DFT (r2SCAN) predicts that 7.6×10²⁰ cm⁻³ P-doped SiC (polytype 3C, F-43m, C-site dopant fraction 1.56%) (periodic neutral impurities, r2SCAN lattice of the undoped host, spin-orbit coupling neglected) (remark: not checked against measurements) has an EV(doped) − EV(undoped) with the host cores aligned of -0.008 eV, a spectral weight retained by the valence band edge of 99 %, a fraction of the valence band edge state on phosphorus of 2.1 %, a doping-induced conduction band edge shift (aligned at the host cores) of -0.062 eV, a retained spectral weight at the conduction band minimum (CBM) of 99 % and a percentage contribution of phosphorus to the conduction band minimum (CBM) of 1.7 %.
TASK on r2SCAN+rVV10 geometries gives WS2 (2H polytype, P63/mmc) containing 7.7×10²⁰ Nb atoms per cm³ on 4.17% of its W lattice sites (layered bulk, neutral dopants in a periodic supercell, undoped r2SCAN+rVV10 lattice parameters, without SOC) (remark: not checked against measurements) an EV(doped) − EV(undoped) with the host cores aligned of 0.091 eV, a spectral weight retained by the valence band edge of 97 %, a fraction of the valence band edge state on niobium of 3.8 %, a doping-induced conduction band edge shift (aligned at the host cores) of 0.031 eV, a retained spectral weight at the conduction band minimum (CBM) of 96 % and a percentage contribution of niobium to the conduction band minimum (CBM) of 0.8 %.
TASK on r2SCAN geometries predicts that the Fd-3m germanium host with tin impurities at 3.12% occupancy of the Ge site (1.4×10²¹ cm⁻³) (neutral dopants in a periodic supercell, undoped r2SCAN lattice parameters, without SOC, CBM taken at L) (remark: not checked against measurements) has an EV(doped) − EV(undoped) with the host cores aligned of 0.043 eV, a spectral weight retained by the valence band edge of 98 %, a fraction of the valence band edge state on tin of 4.5 %, a doping-induced conduction band edge shift (aligned at the host cores) of 0.036 eV, a retained spectral weight at the conduction band minimum (CBM) of 97 % and a percentage contribution of tin to the conduction band minimum (CBM) of 2.3 %.
LAK on r2SCAN geometries predicts that crystalline InGaZnO4 (R3m) at a substitutional Hf doping level of 1.4×10²¹/cm³ (Ga-site fraction 11.1%) (periodically doped crystal, Ga and Zn segregated by layer, neutral dopants, cell held at the pristine r2SCAN size and shape, no spin-orbit interaction) (remark: not checked against measurements) has an EV(doped) − EV(undoped) with the host cores aligned of -0.059 eV, a spectral weight retained by the valence band edge of 96 %, a fraction of the valence band edge state on hafnium of 0.3 %, a doping-induced conduction band edge shift (aligned at the host cores) of 0.048 eV, a retained spectral weight at the conduction band minimum (CBM) of 98 % and a percentage contribution of hafnium to the conduction band minimum (CBM) of 1.2 %.
LAK on r2SCAN geometries predicts that crystalline InP (F-43m) containing 6.25 Sn_In impurities per hundred In sites (1.2×10²¹ cm⁻³) (ordered doping with neutral centers, lattice parameters constrained to undoped r2SCAN+rVV10 values, excluding spin-orbit coupling) (remark: not checked against measurements; its carriers are neither clearly free nor bound) has an EV(doped) − EV(undoped) with the host cores aligned of -0.052 eV, a spectral weight retained by the valence band edge of 99 %, a fraction of the valence band edge state on tin of 1.1 %, a valence band edge spin splitting (minority minus majority) of 0.026 eV, a doping-induced conduction band edge shift (aligned at the host cores) of -0.197 eV and a retained spectral weight at the conduction band minimum (CBM) of 85 %.
LAK on r2SCAN geometries predicts that InAs (F-43m) with Bi on 3.12% of the As sites (5.6×10²⁰ cm⁻³) (periodic array of neutral dopants, at the undoped r2SCAN+rVV10 lattice, no spin-orbit coupling) (remark: not checked against measurements) has an EV(doped) − EV(undoped) with the host cores aligned of 0.078 eV, a spectral weight retained by the valence band edge of 94 %, a fraction of the valence band edge state on bismuth of 7.6 %, a doping-induced conduction band edge shift (aligned at the host cores) of 0.016 eV, a retained spectral weight at the conduction band minimum (CBM) of 99 % and a percentage contribution of bismuth to the conduction band minimum (CBM) of 1.2 %.
TASK on r2SCAN geometries gives GaAs (space group F-43m) doped with 3.4×10²⁰ cm⁻³ Si occupying 1.56% of the Ga sublattice (periodic neutral impurities, r2SCAN lattice of the undoped host, spin-orbit coupling neglected) (remark: not checked against measurements) an EV(doped) − EV(undoped) with the host cores aligned of -0.027 eV, a spectral weight retained by the valence band edge of 99 %, a fraction of the valence band edge state on silicon of 0.1 %, a doping-induced conduction band edge shift (aligned at the host cores) of -0.069 eV, a retained spectral weight at the conduction band minimum (CBM) of 92 % and a percentage contribution of silicon to the conduction band minimum (CBM) of 2.6 %.
TASK on r2SCAN geometries gives InAs (F-43m) with Mg on 6.25% of the In sites (1.1×10²¹ cm⁻³) (periodic array of neutral dopants, at the undoped r2SCAN+rVV10 lattice, no spin-orbit coupling) (remark: not checked against measurements) an EV(doped) − EV(undoped) with the host cores aligned of 0.043 eV, a spectral weight retained by the valence band edge of 99 %, a fraction of the valence band edge state on magnesium of 0.4 %, a doping-induced conduction band edge shift (aligned at the host cores) of 0.234 eV, a retained spectral weight at the conduction band minimum (CBM) of 95 % and a percentage contribution of magnesium to the conduction band minimum (CBM) of 0.8 %.
TASK on r2SCAN geometries gives In2O3 (Ia-3) with Al on 3.12% of the In sites (9.5×10²⁰ cm⁻³) (periodic array of neutral dopants, site beside 6 O, at the undoped r2SCAN lattice, site symmetry -3, no spin-orbit coupling) (remark: not checked against measurements; another form is close in energy, and other methods may prefer it) an EV(doped) − EV(undoped) with the host cores aligned of 0.024 eV, a spectral weight retained by the valence band edge of 93 %, a fraction of the valence band edge state on aluminum of 0.1 %, a doping-induced conduction band edge shift (aligned at the host cores) of 0.019 eV, a retained spectral weight at the conduction band minimum (CBM) of 100 % and a percentage contribution of aluminum to the conduction band minimum (CBM) of 0.6 %.
LAK on r2SCAN+rVV10 geometries gives MoSe2 (2H polytype, P63/mmc) containing 3.2×10²⁰ Ta atoms per cm³ on 2% of its Mo lattice sites (layered bulk, neutral dopants in a periodic supercell, undoped r2SCAN+rVV10 lattice parameters, without SOC) (remark: not checked against measurements) an EV(doped) − EV(undoped) with the host cores aligned of 0.041 eV, a spectral weight retained by the valence band edge of 96 %, a fraction of the valence band edge state on tantalum of 1.8 %, a doping-induced conduction band edge shift (aligned at the host cores) of 0.018 eV, a retained spectral weight at the conduction band minimum (CBM) of 98 % and a percentage contribution of tantalum to the conduction band minimum (CBM) of 0.2 %.
DFT (r2SCAN) predicts that Si3Ge:As (P-4m2, 12.5% of Ge sites, [As] = 1.5×10²¹ cm⁻³) (ordered alloy, neutral dopants in a periodic supercell, undoped r2SCAN lattice parameters, without SOC) (remark: not checked against measurements) has an EV(doped) − EV(undoped) with the host cores aligned of -0.108 eV, a spectral weight retained by the valence band edge of 98 %, a fraction of the valence band edge state on arsenic of 2.8 %, a doping-induced conduction band edge shift (aligned at the host cores) of -0.207 eV, a retained spectral weight at the conduction band minimum (CBM) of 91 % and a percentage contribution of arsenic to the conduction band minimum (CBM) of 9.7 %.
LAK on r2SCAN geometries predicts that InAs (F-43m) with Tl on 6.25% of the In sites (1.1×10²¹ cm⁻³) (periodic array of neutral dopants, at the undoped r2SCAN+rVV10 lattice, no spin-orbit coupling) (remark: not checked against measurements) has an EV(doped) − EV(undoped) with the host cores aligned of 0.034 eV, a spectral weight retained by the valence band edge of 99 %, a fraction of the valence band edge state on thallium of 2.1 %, a doping-induced conduction band edge shift (aligned at the host cores) of -0.091 eV, a retained spectral weight at the conduction band minimum (CBM) of 98 % and a percentage contribution of thallium to the conduction band minimum (CBM) of 5.2 %.
HSE06 on r2SCAN geometries gives 4H-SiC (P63mc) with Al on 2.08% of the Si sites (1.0×10²¹ cm⁻³) (periodic array of neutral dopants, site beside 4 C (hexagonal), at the undoped r2SCAN lattice, site symmetry 3m, no spin-orbit coupling) (remark: not checked against measurements; another form is close in energy, and other methods may prefer it) an EV(doped) − EV(undoped) with the host cores aligned of 0.123 eV, a spectral weight retained by the valence band edge of 95 %, a fraction of the valence band edge state on aluminum of 1.3 %, a doping-induced conduction band edge shift (aligned at the host cores) of 0.059 eV, a retained spectral weight at the conduction band minimum (CBM) of 100 % and a percentage contribution of aluminum to the conduction band minimum (CBM) of 0.6 %.
LAK on r2SCAN geometries predicts that SiGe (F-43m) with B on 0.926% of the Si sites (2.2×10²⁰ cm⁻³) (ordered alloy, periodic array of neutral dopants, at the undoped r2SCAN lattice, no spin-orbit coupling) (remark: not checked against measurements) has an EV(doped) − EV(undoped) with the host cores aligned of 0.029 eV, a spectral weight retained by the valence band edge of 99 %, a fraction of the valence band edge state on boron of 0.7 %, a doping-induced conduction band edge shift (aligned at the host cores) of 0.019 eV, a retained spectral weight at the conduction band minimum (CBM) of 100 % and a percentage contribution of boron to the conduction band minimum (CBM) of 0.1 %.
HSE06 on r2SCAN geometries predicts that crystalline SiGe (F-43m) containing 6.25 Tl_Ge impurities per hundred Ge sites (1.5×10²¹ cm⁻³) (ordered alloy, neutral dopants in a periodic supercell, undoped r2SCAN lattice parameters, without SOC) (remark: not checked against measurements) has an EV(doped) − EV(undoped) with the host cores aligned of 0.311 eV, a spectral weight retained by the valence band edge of 86 %, a fraction of the valence band edge state on thallium of 9.0 %, a doping-induced conduction band edge shift (aligned at the host cores) of 0.092 eV, a retained spectral weight at the conduction band minimum (CBM) of 97 % and a percentage contribution of thallium to the conduction band minimum (CBM) of 3.4 %.
DFT (r2SCAN) gives InP (F-43m) with Si on 6.25% of the P sites (1.2×10²¹ cm⁻³) (periodic array of neutral dopants, at the undoped r2SCAN+rVV10 lattice, no spin-orbit coupling) (remark: not checked against measurements) an EV(doped) − EV(undoped) with the host cores aligned of 0.232 eV, a spectral weight retained by the valence band edge of 88 %, a fraction of the valence band edge state on silicon of 8.3 %, a doping-induced conduction band edge shift (aligned at the host cores) of 0.169 eV, a retained spectral weight at the conduction band minimum (CBM) of 96 % and a percentage contribution of silicon to the conduction band minimum (CBM) of 1.9 %.
TASK on r2SCAN geometries gives GaAs (space group F-43m) doped with 6.9×10²⁰ cm⁻³ S occupying 3.12% of the As sublattice (periodic neutral impurities, r2SCAN lattice of the undoped host, spin-orbit coupling neglected) (remark: not checked against measurements) an EV(doped) − EV(undoped) with the host cores aligned of -0.083 eV, a spectral weight retained by the valence band edge of 98 %, a fraction of the valence band edge state on sulfur of 1.3 %, a doping-induced conduction band edge shift (aligned at the host cores) of -0.179 eV, a retained spectral weight at the conduction band minimum (CBM) of 82 % and a percentage contribution of sulfur to the conduction band minimum (CBM) of 3.5 %.
DFT (r2SCAN) predicts that P-doped 3C-SiC (F-43m) with 3.12% of the Si sites substituted (1.5×10²¹ cm⁻³) (periodic neutral impurities, r2SCAN lattice of the undoped host, spin-orbit coupling neglected) (remark: not checked against measurements) has an EV(doped) − EV(undoped) with the host cores aligned of -0.053 eV, a spectral weight retained by the valence band edge of 99 %, a fraction of the valence band edge state on phosphorus of 0.8 %, a doping-induced conduction band edge shift (aligned at the host cores) of -0.061 eV, a retained spectral weight at the conduction band minimum (CBM) of 99 % and a percentage contribution of phosphorus to the conduction band minimum (CBM) of 4.4 %.
HSE06 on r2SCAN geometries predicts that InP (space group F-43m) doped with 6.1×10²⁰ cm⁻³ Si occupying 3.12% of the P sublattice (ordered doping with neutral centers, lattice parameters constrained to undoped r2SCAN+rVV10 values, excluding spin-orbit coupling) (remark: not checked against measurements) has an EV(doped) − EV(undoped) with the host cores aligned of 0.166 eV, a spectral weight retained by the valence band edge of 89 %, a fraction of the valence band edge state on silicon of 6.0 %, a doping-induced conduction band edge shift (aligned at the host cores) of 0.083 eV, a retained spectral weight at the conduction band minimum (CBM) of 97 % and a percentage contribution of silicon to the conduction band minimum (CBM) of 0.9 %.
LAK on r2SCAN geometries predicts that GaAs (F-43m) with Ge on 1.56% of the As sites (3.4×10²⁰ cm⁻³) (periodic array of neutral dopants, at the undoped r2SCAN lattice, no spin-orbit coupling) (remark: not checked against measurements) has an EV(doped) − EV(undoped) with the host cores aligned of 0.087 eV, a spectral weight retained by the valence band edge of 91 %, a fraction of the valence band edge state on germanium of 5.1 %, a doping-induced conduction band edge shift (aligned at the host cores) of 0.033 eV, a retained spectral weight at the conduction band minimum (CBM) of 98 % and a percentage contribution of germanium to the conduction band minimum (CBM) of 0.4 %.
HSE06 on r2SCAN geometries gives F-doped SnO2 (P42/mnm, 3.12% of O sites substituted, 1.7×10²¹ cm⁻³) (periodic neutral impurities, r2SCAN lattice of the undoped host, spin-orbit coupling neglected) (remark: not checked against measurements) an EV(doped) − EV(undoped) with the host cores aligned of -0.072 eV, a spectral weight retained by the valence band edge of 95 %, a fraction of the valence band edge state on fluorine of 0.2 %, a doping-induced conduction band edge shift (aligned at the host cores) of -0.290 eV, a retained spectral weight at the conduction band minimum (CBM) of 99 % and a percentage contribution of fluorine to the conduction band minimum (CBM) of 0.7 %.
DFT (r2SCAN) gives Be-substituted GaN (P63mc, Ga-site dopant fraction 6.25%, dopant concentration 2.7×10²¹ cm⁻³) (periodic neutral impurities, r2SCAN lattice of the undoped host, spin-orbit coupling neglected) (remark: not checked against measurements) an EV(doped) − EV(undoped) with the host cores aligned of 0.144 eV, a spectral weight retained by the valence band edge of 92 %, a fraction of the valence band edge state on beryllium of 0.9 %, a doping-induced conduction band edge shift (aligned at the host cores) of 0.175 eV, a retained spectral weight at the conduction band minimum (CBM) of 99 % and a percentage contribution of beryllium to the conduction band minimum (CBM) of 0.8 %.
LAK on r2SCAN geometries predicts that GaAs (space group F-43m) doped with 8.1×10²⁰ cm⁻³ Cd occupying 3.7% of the Ga sublattice (periodic neutral impurities, r2SCAN lattice of the undoped host, spin-orbit coupling neglected) (remark: not checked against measurements) has an EV(doped) − EV(undoped) with the host cores aligned of 0.164 eV, a spectral weight retained by the valence band edge of 87 %, a fraction of the valence band edge state on cadmium of 5.1 %, a doping-induced conduction band edge shift (aligned at the host cores) of 0.045 eV, a retained spectral weight at the conduction band minimum (CBM) of 94 % and a percentage contribution of cadmium to the conduction band minimum (CBM) of 0.2 %.
LAK on r2SCAN geometries gives SiGe (space group F-43m) doped with 7.3×10²⁰ cm⁻³ Tl occupying 3.12% of the Ge sublattice (ordered alloy, neutral dopants in a periodic supercell, undoped r2SCAN lattice parameters, without SOC) (remark: not checked against measurements) an EV(doped) − EV(undoped) with the host cores aligned of 0.211 eV, a spectral weight retained by the valence band edge of 85 %, a fraction of the valence band edge state on thallium of 7.5 %, a doping-induced conduction band edge shift (aligned at the host cores) of 0.056 eV, a retained spectral weight at the conduction band minimum (CBM) of 98 % and a percentage contribution of thallium to the conduction band minimum (CBM) of 1.2 %.
DFT (r2SCAN) gives Mo-doped ZnO (P63mc, 2.08% of Zn sites substituted, 8.8×10²⁰ cm⁻³) (periodic neutral impurities, r2SCAN lattice of the undoped host, spin-orbit coupling neglected) (remark: not checked against measurements) an EV(doped) − EV(undoped) with the host cores aligned of -0.014 eV, a spectral weight retained by the valence band edge of 84 %, a fraction of the valence band edge state on molybdenum of 0.2 %, a valence band edge spin splitting (minority minus majority) of 0.003 eV, a doping-induced conduction band edge shift (aligned at the host cores) of -0.043 eV and a retained spectral weight at the conduction band minimum (CBM) of 98 %.
TASK on r2SCAN geometries predicts that InP (space group F-43m) doped with 7.3×10²⁰ cm⁻³ Si occupying 3.7% of the In sublattice (ordered doping with neutral centers, lattice parameters constrained to undoped r2SCAN+rVV10 values, excluding spin-orbit coupling) (remark: not checked against measurements) has an EV(doped) − EV(undoped) with the host cores aligned of -0.060 eV, a spectral weight retained by the valence band edge of 96 %, a fraction of the valence band edge state on silicon of 0.3 %, a doping-induced conduction band edge shift (aligned at the host cores) of -0.256 eV, a retained spectral weight at the conduction band minimum (CBM) of 73 % and a percentage contribution of silicon to the conduction band minimum (CBM) of 7.5 %.
LAK on r2SCAN geometries gives Si3Ge (P-4m2) doped with boron to 2.5×10²⁰ cm⁻³ (0.694% of the silicon sites) (ordered alloy, periodic array of neutral dopants, site beside 4 Si, at the undoped r2SCAN lattice, site symmetry -42m, no spin-orbit coupling) (remark: not checked against measurements; another form is close in energy, and other methods may prefer it) an EV(doped) − EV(undoped) with the host cores aligned of 0.036 eV, a spectral weight retained by the valence band edge of 98 %, a fraction of the valence band edge state on boron of 0.9 %, a doping-induced conduction band edge shift (aligned at the host cores) of 0.012 eV, a retained spectral weight at the conduction band minimum (CBM) of 100 % and a percentage contribution of boron to the conduction band minimum (CBM) of 0.0 %.
TASK on r2SCAN geometries predicts that β-Ga2O3 (C2/m) with substitutional B_Ga at a concentration of 3.2×10²¹ cm⁻³ (8.33% of Ga sites) (ordered neutral dopants, site CN = 4 (O neighbors), undoped-host lattice (r2SCAN), w/o SOC) (remark: not checked against measurements) has an EV(doped) − EV(undoped) with the host cores aligned of -0.017 eV, a spectral weight retained by the valence band edge of 59 %, a fraction of the valence band edge state on boron of 0.0 %, a doping-induced conduction band edge shift (aligned at the host cores) of 0.156 eV, a retained spectral weight at the conduction band minimum (CBM) of 93 % and a percentage contribution of boron to the conduction band minimum (CBM) of 1.0 %.
LAK on r2SCAN geometries predicts that SnO2 (P42/mnm) with P on 6.25% of the Sn sites (1.7×10²¹ cm⁻³) (periodic array of neutral dopants, at the undoped r2SCAN lattice, no spin-orbit coupling) (remark: not checked against measurements) has an EV(doped) − EV(undoped) with the host cores aligned of 0.147 eV, a spectral weight retained by the valence band edge of 86 %, a fraction of the valence band edge state on phosphorus of 0.0 %, a doping-induced conduction band edge shift (aligned at the host cores) of -0.364 eV, a retained spectral weight at the conduction band minimum (CBM) of 94 % and a percentage contribution of phosphorus to the conduction band minimum (CBM) of 4.1 %.
TASK on r2SCAN geometries predicts that SiGe (space group F-43m) doped with 7.3×10²⁰ cm⁻³ N occupying 3.12% of the Ge sublattice (ordered alloy, periodic neutral dopants on 3m-symmetry sites, pristine r2SCAN cell, no SOC) (remark: not checked against measurements) has an EV(doped) − EV(undoped) with the host cores aligned of -0.057 eV, a spectral weight retained by the valence band edge of 88 %, a fraction of the valence band edge state on nitrogen of 1.5 % and a valence band edge spin splitting (minority minus majority) of -0.022 eV.
DFT (r2SCAN) gives 4.5×10²⁰ cm⁻³ In-doped SiC (polytype 3C, F-43m, C-site dopant fraction 0.926%) (periodic neutral impurities, r2SCAN lattice of the undoped host, spin-orbit coupling neglected) (remark: not checked against measurements) an EV(doped) − EV(undoped) with the host cores aligned of -0.066 eV, a spectral weight retained by the valence band edge of 90 %, a fraction of the valence band edge state on indium of 0.5 %, a valence band edge spin splitting (minority minus majority) of 0.006 eV, a doping-induced conduction band edge shift (aligned at the host cores) of 0.009 eV and a retained spectral weight at the conduction band minimum (CBM) of 97 %.
TASK on r2SCAN geometries gives Se-doped ZnO (P63mc, 1.39% of O sites substituted, 5.9×10²⁰ cm⁻³) (periodic neutral impurities, r2SCAN lattice of the undoped host, spin-orbit coupling neglected) (remark: not checked against measurements) an EV(doped) − EV(undoped) with the host cores aligned of 0.038 eV, a spectral weight retained by the valence band edge of 93 %, a fraction of the valence band edge state on selenium of 7.8 %, a doping-induced conduction band edge shift (aligned at the host cores) of 0.044 eV, a retained spectral weight at the conduction band minimum (CBM) of 98 % and a percentage contribution of selenium to the conduction band minimum (CBM) of 0.7 %.